{"compound": "HgTlF₆", "space_group": "P1̄", "system": "2D sheet, 1-layer", "method": "LDA", "remark": "doubtful: the average over energy may be far from the value at the Fermi level itself, and can even change the other way", "density of states within about 0.2 eV of the Fermi level [states/eV per atom]": 0.574}
{"compound": "Ni₂As (111)", "space_group": "Fm3̄m", "system": "6.2 Å thick layer", "method": "MACE-MPA-0 (machine-learned potential)", "surface energy [J/m²]": 0.7}
{"compound": "half-Heusler MgPtSn", "system": "neutral vacancy on the tin sublattice, cell size N_atoms = 24", "method": "r²SCAN", "mean outward shift of the defect site's first shell of neighbours [Å]": 0.130, "largest shift of a host atom [Å]": 0.130}
{"compound": "Ca₂AgIn", "space_group": "Fm3̄m", "system": "neutral silver-on-indium antisite, cell size N_atoms = 32", "method": "LDA", "density of states within about 0.4 eV of the Fermi level [states/eV per atom]": 0.652}
{"compound": "CsCdInP₂ (100)", "space_group": "C2/m", "system": "20.5 Å thick layer", "method": "rev-vdW-DF2", "electron affinity [eV]": 3.2}
{"compound": "NaP", "system": "(001) film, about 10 Å thick, with Li for the outermost Na", "method": "vdW-DF", "electron affinity [eV]": 2.1}
{"compound": "Ba₂PdGa₂", "system": "(001)-oriented film, film thickness ~11 Å, plane indexed on the ordered lattice, In replacing the outermost Ga atoms", "method": "MVS", "work function [eV]": 2.8}
{"compound": "Laves phase Mg₂Cu₃Si", "method": "r²SCAN", "lattice constant a [Å]": 4.979, "lattice constant c [Å]": 7.814, "density [g/cm³]": 5.293, "mean distance to the nearest neighbour [Å]": 2.561, "mean distance from Mg to its 16 nearest neighbours [Å]": 2.912, "expt.": "a = 5, c = 7.87 Å (MgZn2 type (C14))"}
{"compound": "Nb₂CP MAX phase (112̄0)", "system": "6.5 Å thick layer", "method": "PBEsol", "density of states within about 0.2 eV of the Fermi level [states/eV per atom]": 0.594}
{"compound": "Pd₆ZnIn₅", "space_group": "C2/m", "system": "cobalt-for-palladium substitution (next to 7 In, 6 Pd and 1 Zn), 1 of 12 replaced", "method": "r²SCAN", "lattice constant a [Å]": 7.914, "lattice constant b [Å]": 13.66, "lattice constant c [Å]": 4.544, "mean distance from the doped site to its 14 nearest neighbours [Å]": 2.971, "change in volume per atom [%]": -0.699}
{"compound": "SrPbTa₂O₇", "space_group": "C2", "method": "SCAN", "remark": "doubtful: it includes the strain energy of another functional's geometry", "energy of mixing from Sr2Ta2O7 and Pb2Ta2O7 in the C2/m structure [meV/atom]": -2.672}
{"compound": "Lu2Ge2O7", "space_group": "C2/m", "system": "(110) surface, 10.7 Å film", "method": "r2SCAN+D3(BJ)", "ionization potential [eV]": 7.1}
{"compound": "In2Cu2Sn", "space_group": "C2/c", "system": "(001) surface, 5.7 Å film", "method": "HSE06", "work function [eV]": 4.3}
{"compound": "ZnMoN₂", "space_group": "P6₃mc", "method": "HSE06", "calculated widest gap near the Fermi level [eV]": 0.568, "calculated gap between filled and empty levels [eV]": 0.568}
{"compound": "YSc2N3", "space_group": "P4/nmm", "method": "PBEsol", "lowest optical phonon at the zone centre (negative if imaginary) [cm⁻¹]": 115.2}
{"compound": "GaAl₃N₂P₂ (010)", "space_group": "Cm", "system": "8.6 Å thick layer", "method": "HSE06", "electron affinity [eV]": 3.5}
{"compound": "Pt2AsN3", "space_group": "P21", "method": "PBEsol", "volume [Å³ per atom]": 12}
{"compound": "In2Ga2Se3Te", "space_group": "P3m1", "method": "r2SCAN+D3(BJ)", "lattice constant a [Å]": 3.969, "lattice constant c [Å]": 33.35}
{"compound": "ordered HfS₁.₅Te₀.₅", "system": "neutral vacancy on the sulfur sublattice (site 1 of 3) in a sheet, cell size N_atoms = 36", "method": "BEEF-vdW", "remark": "doubtful", "work function [eV]": 4.8}
{"compound": "Zr₃Si₂Ge", "space_group": "C2/c", "method": "mBEEF", "density of states within about 0.4 eV of the Fermi level [states/eV per atom]": 0.341}
{"compound": "YFeGe (100)", "space_group": "I4/mmm", "system": "4.0 Å thick layer", "method": "r²SCAN", "density of states within about 0.2 eV of the Fermi level [states/eV per atom]": 0.826, "spin polarisation near the Fermi level [%]": -5.09, "largest spin moment on one atom [μB]": 2.642}
{"compound": "MgPd6Ag5", "space_group": "C2/m", "system": "neutral Ag vacancy (site 1 of 3), 36-atom cell", "method": "HSE06", "density of states within about 0.4 eV of the Fermi level [states/eV per atom]": 0.288}
{"compound": "La₂Ag₂Al₃", "space_group": "C2/m", "system": "lead-for-aluminum substitution (5-fold site), 1 of 12 replaced", "method": "PBEsol", "substitution energy [eV]": 0.3}
{"compound": "Nb₄Al₃", "space_group": "Cmmm", "system": "zinc-for-aluminum substitution, 1 of 12 replaced", "method": "r2SCAN+SOC", "density of states within about 0.4 eV of the Fermi level [states/eV per atom]": 0.727}